Calculations on ordered inverse spinel dizinc titanate with HSE06 hybrid DFT yield a calculated Eg of 4.24 eV. Experimentally, Zn2TiO4 (cubic inverse spinel, Fd-3m) has an optical gap of 3.56 eV (direct Tauc plot, phase assigned within multiphase powder, diffuse reflectance Tauc plot). Calculations on Na7Pr16InAlRu7O48 (P-1) with HSE06 hybrid DFT (remark: 4f levels left out) yield a calculated Eg of 2.52 eV. Calculations on the (1 1 4) facet of orthorhombic K2Th2Se5 (Cmc21) with r2SCAN meta-GGA yield a surface energy of 0.45 J m⁻². With derived from HSE06, and from the study of self-trapping (r2SCAN, with the carrier's self-interaction removed), with any spin-orbit correction, we obtain for monoclinic MgZnMoO5 (C2/m) a calculated Eg (incl. any SOC shift) − small electron polaron level depth of 2.21 eV. With r2SCAN+rVV10, we obtain for orthorhombic CdInSbTe (Pmn21) a magnetic moment of 0.00 μ_B/atom. With r2SCAN meta-GGA, we obtain for tetragonal Ge2Si (P-42m) an average volume per atom of 21.8 Å^3/atom. With r2SCAN, against HSE06's band edges, we obtain for H at an interstitial site (H_i) in triclinic MgNbO3 (P-1) a defect donor level below the conduction band edge of 0.63 eV, an acceptor energy level EA measured from the top of the valence band of 1.07 eV, an energy separation between the deepest defect level and the nearest band edge of 0.63 eV and an E_f(H_i⁺, EF = E_VBM) of 1.18 eV. With r2SCAN meta-GGA, we obtain for Hf15OsO32 (P1) a G-modulus of 104 GPa and a Young's modulus E of 268 GPa.